First-principles data

According to hybrid DFT (HSE06), Cu1 N3 Zr2 in R-3m has a calculated bandgap energy of 2.36 eV.
According to Boltzmann equation in r2SCAN+rVV10, CsRbCdSnTe4 in P-42c has a proportion of κL due to wave-like phonon tunnelling at 300 K (Boltzmann equation, r2SCAN) of 10.49 %, a lattice thermal conductivity anisotropy ratio κ_max/κ_min at 300 K (BTE, r2SCAN) of 1.85, a smallest principal value of the lattice thermal conductivity tensor at 300 K from the Boltzmann transport equation with r²SCAN of 0.69 W/m-K, an average phonon broadening relative to mode frequency at 300 K from the BTE with the r2SCAN functional of 2.44 % and a mean phonon thermal conductivity κph at 300 K calculated using r2SCAN with van der Waals corrections of 0.89 W/m-K.
At the DFT (r2SCAN) level, Ir1 Os4 Ru2 in P63/mmc shows a shear elastic modulus of 241 GPa and a Young's modulus E of 601 GPa.
According to r2SCAN+rVV10, In23 Rb6 Sb17 in P3 has an enthalpy of formation of -0.26 eV per atom.
At the r2SCAN, with independent particles level, Cu1 Fe2 S3 in Cmc21 (gap: HSE06, wavelength: 193, period: 100, width: 30, height: 150) shows an optical constant n of the film at a wavelength of 193 nm of 2.08 and a film extinction coefficient at 193 nm of 1.23.
According to DFT (r2SCAN), Ba1 Cd1 Mg1 Sb2 in Pnma (temperature: 300) has a κph ∥ c (300 K, BTE, r2SCAN) of 0.71 W/m-K.
According to DFT (r2SCAN), Gd2O2Te in I4/mmm has an incompressibility of 82 GPa.
According to DFT (r2SCAN), Be2 Ca1 Pt2 in I4/mmm has a net magnetic moment μ of 0.00 μ_B/atom.
At the DFT (r2SCAN) level, K5Li2Te2 in P4/nmm shows a crystallographic density Dx of 1.90 g cm⁻³, a ΔE vs. competing phases of 16 meV atom⁻¹, a cohesive energy of the solid of 2.16 eV per atom and a Fermi-level density of states of 0.28 per eV per atom.
According to DFT (r2SCAN), Al1 K4 Li1 O4 in Pbca has an enthalpy of formation of -1.96 eV per atom.
At the r2SCAN+U level, the (103) surface of Cu2MgO4 in I41/amd shows an E_surf of 1.09 J/m².
According to Boltzmann equation in the hybrid HSE06, Ag1 As1 P4 Si3 Zn1 in P1 (temperature: 300, grain: 50) has a mean phonon thermal conductivity at 300 K from Boltzmann transport with the HSE06 hybrid functional of 11.08 W/m-K, a smallest principal value of the HSE06 BTE lattice thermal conductivity tensor at 300 K of 10.37 W/m-K, a ratio of maximum to minimum directional lattice thermal conductivity at 300 K from the Boltzmann transport equation with HSE06 of 1.12, a HSE06-BTE average phonon linewidth normalized by frequency at 300 K of 0.79 %, a relative coherence contribution to the lattice thermal conductivity at 300 K (BTE, HSE06) of 0.72 % and an isotropically averaged κph for 50 nm grains at 300 K at the HSE06 level of 2.5 W/m-K.
According to Meep, on r2SCAN with the gap of HSE06, La3Mg2Sb3O14 in R-3m has an extinction ratio of the wire grid at 193 nm of 10.6 dB and a wire grid polarizer transmission (193 nm) of 52 %.
According to r2SCAN+U, Bi2NiO6 in Pbcn has a crystallographic density Dx of 8.61 g cm⁻³, a ΔE vs. competing phases of 56 meV atom⁻¹ and a Fermi-level density of states of 0.13 per eV per atom.
At the DFT (r2SCAN) level, a (031)-oriented B4 Nb1 Y1 surface in Pmmm shows a workfunction of 3.45 eV.
At the Boltzmann equation in r2SCAN, with Si's mass set to 72.6 level, Ge7SiO16 in Immm (temperature: 300, mass of: Si, mass: 72.6) shows an average lattice thermal conductivity at 300 K (BTE, r2SCAN) with the atomic mass of one element changed of 36.22 W/m-K, a lattice thermal conductivity along the most conductive direction at 300 K (BTE, r2SCAN, atomic mass of one element changed) of 45.43 W/m-K, a lattice thermal conductivity along the least conductive direction at 300 K (BTE, r2SCAN, one element's atomic mass modified) of 30.97 W/m-K, a κ_lat anisotropy ratio (max/min) at 300 K from the r2SCAN phonon BTE with mass substitution on a single element of 1.47, an isotopically pure average lattice thermal conductivity at 300 K (r2SCAN, BTE, one element's mass changed) of 37.75 W/m-K and an average frequency-normalised phonon broadening at 300 K from Boltzmann transport in r2SCAN with a modified mass for one element of 0.86 %.